Computed values

1. Ga2NSb in Pmc21, +2.4% uniaxial strain along [100], other dimensions held: PET-OMat-S (machine-learned potential) lowest optical phonon at the zone centre (negative if imaginary) 52.71 cm⁻¹
2. trigonal Mg2SiO4 in P-3m1, #164, +3% (0001) biaxial strain, out-of-plane dimension fixed: r²SCAN+D3(BJ)-ATM lowest optical phonon at the zone centre (negative if imaginary) 161.2 cm⁻¹, mean electronic relative permittivity 2.696, long-wavelength refractive index (mean over directions) 1.642, birefringence (extraordinary less ordinary index) 0.017 [measured: unstrained Mg2SiO4 (forsterite): refractive index = 1.67 (at 589 nm, single value for birefringent crystal); unstrained Mg2SiO4 (forsterite, Pnma): size of the birefringence = 0.035 (at 589 nm, gamma minus alpha)]